Simulation summary

## ZnCrO4 [Cmcm], hole carriers
HSE06+SOC results
Seebeck coefficient α for a doping density of 1e+18/cm³ at 600 K: 650 uV/K
Seebeck coefficient α for a doping density of 1e+19/cm³ at 600 K: 452 uV/K
Seebeck coefficient α for a doping density of 1e+20/cm³ at 600 K: 263 uV/K
Seebeck coefficient α for a doping density of 1e+21/cm³ at 600 K: 132 uV/K

## rutile ZnF2 [P42/mnm], electrons
HSE06+SOC results
Seebeck coefficient α for a doping density of 1e+18/cm³ at 600 K: -482 uV/K
Seebeck coefficient α for a doping density of 1e+19/cm³ at 600 K: -287 uV/K
Seebeck coefficient α for a doping density of 1e+20/cm³ at 600 K: -115 uV/K

## Hf2ZrNiPd3As4 [Pm], electrons
HSE06+SOC results
Seebeck coefficient α for a doping density of 1e+18/cm³ at 600 K: 1 uV/K
Seebeck coefficient α for a doping density of 1e+19/cm³ at 600 K: 0 uV/K
Seebeck coefficient α for a doping density of 1e+20/cm³ at 600 K: -6 uV/K
Seebeck coefficient α for a doping density of 1e+21/cm³ at 600 K: -38 uV/K

## Ag2CdSnS4 [I-42m], hole carriers
HSE06+SOC results
Seebeck coefficient α for a doping density of 1e+18/cm³ at 600 K: 663 uV/K
Seebeck coefficient α for a doping density of 1e+19/cm³ at 600 K: 465 uV/K
Seebeck coefficient α for a doping density of 1e+20/cm³ at 600 K: 274 uV/K
Seebeck coefficient α for a doping density of 1e+21/cm³ at 600 K: 125 uV/K

## CuZn3InS5 [P1], conduction electrons
HSE06+SOC results
Seebeck coefficient α for a doping density of 1e+18/cm³ at 600 K: -382 uV/K
Seebeck coefficient α for a doping density of 1e+19/cm³ at 600 K: -195 uV/K
Seebeck coefficient α for a doping density of 1e+20/cm³ at 600 K: -63 uV/K

## Ba3Se2S [P-3m1], electrons
r2SCAN+SOC results
Seebeck coefficient α for a doping density of 1e+18/cm³ at 600 K: -590 uV/K
Seebeck coefficient α for a doping density of 1e+19/cm³ at 600 K: -392 uV/K
Seebeck coefficient α for a doping density of 1e+20/cm³ at 600 K: -203 uV/K
Seebeck coefficient α for a doping density of 1e+21/cm³ at 600 K: -63 uV/K

## CaBi2O6 [P42/mnm], hole carriers
HSE06+SOC results
Seebeck coefficient α for a doping density of 1e+18/cm³ at 600 K: 691 uV/K
Seebeck coefficient α for a doping density of 1e+19/cm³ at 600 K: 493 uV/K
Seebeck coefficient α for a doping density of 1e+20/cm³ at 600 K: 298 uV/K
Seebeck coefficient α for a doping density of 1e+21/cm³ at 600 K: 124 uV/K

## LaYO3 [P21/m], conduction electrons
HSE06+SOC results
Seebeck coefficient α for a doping density of 1e+18/cm³ at 600 K: -525 uV/K
Seebeck coefficient α for a doping density of 1e+19/cm³ at 600 K: -329 uV/K
Seebeck coefficient α for a doping density of 1e+20/cm³ at 600 K: -148 uV/K
Seebeck coefficient α for a doping density of 1e+21/cm³ at 600 K: -38 uV/K